DFT results

With PBEsol, we obtain for an Al5Rh6Ti(010) slab in Cmmm, #65 (12.6 Å thick film) a density of states within about 0.2 eV of the Fermi energy of 0.390 states/eV per atom.
With HISS, we obtain for Ga2In2La3 in C2/m, #12 a density of states within about 0.2 eV of the Fermi energy of 0.598 states/eV per atom.